We ran rMS-RPBEl on monoclinic Al3InSTe5 in Cm and found that its hole effective mass (harmonic mean over directions) is 0.476 m_e.
We ran rev-vdW-DF2 on monoclinic MnMoSe4 in C2/m (on the lattice of CrMnSe4) and found that its net spin moment is 0.46 Bohr magnetons per atom.
When hexagonal GaMgB4 in P6/mmm is calculated with r2SCAN meta-GGA, the mean atomic volume is 9.3 A^3/atom.
We ran vdW-DF-C09 on monoclinic NiPtCoFe in P2/m (+1% biaxial strain in the (100) plane) and found that its near-Fermi-level density of states (DOS, window half-width ≈ 0.2 eV) is 0.873 states/eV per atom, its mean carrier speed at the Fermi energy is 3.282 10⁵ m/s, its near-EF spin polarization is -55.54 % and its highest spin moment of any atom is 2.837 Bohr magnetons.
When Al5Ga3As8 in Pmm2 is calculated with r2SCAN meta-GGA, the mean atomic volume is 22.8 A^3/atom.
When monoclinic WYAs3 in P2_1/m (-1% biaxial strain in the (001) plane) is calculated with MACE-MPA-0 (machine-learned potential), the strain energy Es is 0.499 meV per atom and the ⟨σ∥⟩ (tension positive) is -0.254 GPa.
We ran DFT-LDA on orthorhombic PtIrGdCa in Amm2 and found that its net spin moment is 1.75 Bohr magnetons per atom.
When YWN3 in C2/m is calculated with LC-ωPBE, the calculated band gap is 6.57 eV.